DFT results

Formula	Space group	System	Functional	Result
ZrNiGe₂	Pmn2₁	+0.5% (001) biaxial strain	GGA-PBE	cell volume per atom 16.7 Å^3/atom
1T-NbTe₂	P-3m1	under +2.25% shear between [1-100] and [0001]	DFT-LDA	DOS near EF (about ±0.2 eV) 0.635 states/eV per atom; mean magnitude of the group velocity on the Fermi surface 4.692 10⁵ m/s; total energy per atom referenced to zero strain 0.989 meV per atom; shearing stress 0.577 GPa